Computed values

Crystal; Case; Method; Remark; Result
amorphous Si3N4 with 4.3 NH2 and 4.3 NH per nm²; etch step (*N)3Si(NH2) + HF(g) → (*N)3SiF + NH3(g) (HF replacing NH2, with a neighbouring group of the surface as the proton's relay), at the Si that starts bonded to N at 1.72, N at 1.75, N at 1.77 and N at 1.77 Å, whose 1.72 Å bond breaks, 1.16 nm² cell; r2SCAN+rVV10; "not checked against measurements; its edge-sharing tetrahedra may be unusually reactive; one patch of a glass that a learned potential made; one site of one small amorphous model; the surface is metastable, as it has a lower form"; "reaction energy ΔEr (free reactants → free products) -1.06 eV; energy of the adsorbed products relative to the separated reactants -1.30 eV; energy required to desorb the volatile reaction product 0.24 eV"
amorphous SiOCN (hydrogen content 11 at.%, cell composition Si40O40N18C10H14); reaction Si-O + H2S → Si-SH + H-O of one molecule with one Si-O bond, at one 1.63 Å bond picked for a low transition state, with the attacked Si bonded to 4 O, and the leaving O to 2 Si at an angle of 156° to the bond; PBE0-D3(BJ) on r2SCAN+rVV10 geometries; "the same calculation in r2SCAN+rVV10 missed its lab check on reaction energies; the glass is a bond-switching model"; reaction energy relative to the gas-phase molecule and the pristine glass (negative = exothermic) 0.05 eV
the reaction ScBr2* → ScBr* + Br* on Sc/Si-terminated ScSi(010) (axes c < a < b); -; optB88-vdW//rev-vdW-DF2; this method puts whole depositions too far uphill; reaction energy for separately adsorbed reactants and products 0.72 eV
reaction Ir(Cp)* + O* → Ir* + cyclo[CH(O)CHCHCHCH]* on Ir(100); -; rev-vdW-DF2; this method puts whole depositions too far uphill; reaction energy for separately adsorbed reactants and products 0.61 eV
the reaction Al(N(CH3)2)2(Me-amd)* → Al(N(CH3)2)(Me-amd)* + N(CH3)2* on Al-terminated NiAl(100); Me-amd: N,N'-dimethylacetamidinate; rev-vdW-DF2; this method puts whole depositions too far uphill; reaction energy for separately adsorbed reactants and products -0.20 eV
dissociation of adsorbed HCHO into CH2* and O* on Al-terminated ZrAl3(110) (D0₂₃ structure); -; r2SCAN+rVV10//rev-vdW-DF2; not checked against measurements; reaction energy for separately adsorbed reactants and products -2.15 eV
reaction cyclo[C(CH3)(NCH3)N(CH3)SiH]* → SiHC(CH3)(NCH3)2* on Ni/Si-terminated NiSi(010) (axes b < a < c); -; rev-vdW-DF2; not checked against measurements; reaction energy for separately adsorbed reactants and products -0.20 eV
the reaction HfCpCl3* → HfCl3* + (Cp)* on Hf/N-terminated HfN(100); -; optB88-vdW//rev-vdW-DF2; this method puts whole depositions too far uphill; reaction energy for separately adsorbed reactants and products 0.39 eV
bare monoclinic WO3(001); reaction InMe3 → InMe2* + Me* (dissociative adsorption), 1.08 nm² cell; rev-vdW-DF2//r2SCAN+rVV10; not checked against measurements; energy of reaction, from isolated reactants to product -0.48 eV
the reaction N2O* → NO* + N* on Ru(0001) precovered with 2.9 PF3 per nm²; 1.02 nm² cell; rev-vdW-DF2; not checked against measurements; reaction energy for separately adsorbed reactants and products -2.13 eV
SiBr3N(CH3)2* → SiBr2N(CH3)2* + Br* on the Mo/Si-terminated (110) surface of tetragonal MoSi2; -; r2SCAN+rVV10//rev-vdW-DF2; "not checked against measurements; an adsorbate has partly split"; reaction energy for separately adsorbed reactants and products -0.49 eV
La2Hf2O7 in non-crystalline form; reaction La-O + HCl → La-Cl + H-O of one molecule with one La-O bond, lowest found in a search over such bonds; r2SCAN+rVV10; "this method missed its lab check on reaction energies; a learned potential made the glass; the search is unsure in glasses with a metal; the attacked bond doesn't fully break; the energy may include a settling of the glass"; reaction energy relative to the gas-phase molecule and the pristine glass (negative = exothermic) -2.39 eV
otherwise adsorbate-free Si(001)-(2×1); reaction I* + H* → HI(g) (recombinative desorption) at facing atoms of two dimer rows (Si-I and Si-H), 2.36 nm² cell; RPBE//r2SCAN+rVV10; "not checked against measurements; a state with two lone dangling bonds may have a lower, spin-polarized form"; reaction energy ΔEr to the isolated products 1.98 eV
clean GaN(10-10); "reaction Zn(C2H5)2(g) → ZnC2H5* + C2H5* (dissociative adsorption; ZnC2H5 goes to the N atom and C2H5 to the Ga atom) at two top atoms that face each other across a trough (bare Ga and bare N), 1.32 nm² cell"; r2SCAN+rVV10; not checked against measurements; energy of reaction, from isolated reactants to product -2.28 eV
hydroxylated α-Al2O3(0001) with 15.3 bridging OH per nm²; "reaction O-H* + O-W(NtBu)2(NMe2)* → (O)2W(NtBu)2* + HNMe2 (later ligand exchange; following O-H* + W(NtBu)2(NMe2)2 → O-W(NtBu)2(NMe2)* + HNMe2; the grafted W is bonded to one O and two OH of the surface), 1.37 nm² cell"; RPBE//r2SCAN+rVV10; not checked against measurements; "ΔE_rxn,sep at the best site found -0.35 eV; surface reaction energy before desorption of the gaseous product 0.04 eV"
(000-1) face of 4H-SiC with one hydrogen atom bonded to every surface carbon atom; "etch step (*Si)CH3 + H(g) → *Si• + CH4(g) (H• breaking the last C-Si back bond, from the C side; once the site has reacted with 2 H2), 0.98 nm² cell"; r2SCAN+rVV10; "not checked against measurements; may include the relief of strain in an etched pit; on the hexagonally stacked one of this polytype's two terraces"; "reaction energy ΔEr (free reactants → free products) -2.61 eV; energy of the adsorbed products relative to the separated reactants -2.78 eV; energy required to desorb the volatile reaction product 0.16 eV"
reaction Hf(N(CH3)2)* → Hf(CH3NCH2)* + H* on Si-terminated HfSi(210) (axes b < c < a); -; optB88-vdW//rev-vdW-DF2; this method puts whole depositions too far uphill; reaction energy for separately adsorbed reactants and products 0.23 eV
monoclinic ZrO2(001) carrying 7.5 bridging OH groups per nm²; etch step *Zr + *OH + HF(g) + NH3(g) → *Zr-F + H2O(g) + NH3(g) (HF turning OH into H2O, with NH3 as the proton's relay), 1.07 nm² cell; HSE06-D3(BJ)//r2SCAN+rVV10; "not checked against measurements; the product is barely a minimum"; energy of the adsorbed products relative to the separated reactants -1.41 eV
the reaction Ru(Me-amd)2(CO)2* + H* → Ru(Me-amd)(CO)2* + HMe-amd* on Ru/Si-terminated CsCl-type RuSi(110); HMe-amd: N,N'-dimethylacetamidine, Me-amd: N,N'-dimethylacetamidinate; r2SCAN+rVV10//rev-vdW-DF2; this method puts whole depositions too far uphill; reaction energy for separately adsorbed reactants and products -2.48 eV
loss of one H atom from adsorbed SiH2I to the Co/Si-terminated CoSi2(110) surface, leaving SiHI* and H*; -; optB88-vdW//rev-vdW-DF2; not checked against measurements; reaction energy for separately adsorbed reactants and products 0.09 eV
otherwise uncovered (10-10) surface of InN; reaction H* + H* → H2(g) (recombinative desorption) at two bonded surface atoms (In-H and N-H), 1.61 nm² cell; rev-vdW-DF2//r2SCAN+rVV10; not checked against measurements; "reaction energy ΔEr to the isolated products 1.76 eV; ΔEr to the adsorbed product state, prior to desorption 1.66 eV; energy cost of desorbing the gaseous product from the surface 0.10 eV"
reaction Ru(CH3C(O)CHC(CH2)O)(acac)(CO)2* → Ru(acac)(CO)2* + CH3C(O)CHC(CH2)O* on Al/Ru-terminated RuAl(110); acac: acetylacetonate; r2SCAN+rVV10//rev-vdW-DF2; "this method puts whole depositions too far uphill; the slab's lower magnetic state isn't used"; reaction energy for separately adsorbed reactants and products -0.40 eV
dissociation of adsorbed SiCl3 into adsorbed SiCl2 and Cl on Rh(100); -; rev-vdW-DF2; not checked against measurements; reaction energy for separately adsorbed reactants and products -0.93 eV
the reaction Cu(hfac)* → Cu* + hfac* on Al/Cu-terminated θ-CuAl2(101); hfac: hexafluoroacetylacetonate; rev-vdW-DF2; "this method puts whole depositions too far uphill; the surface itself rearranges"; reaction energy for separately adsorbed reactants and products -0.09 eV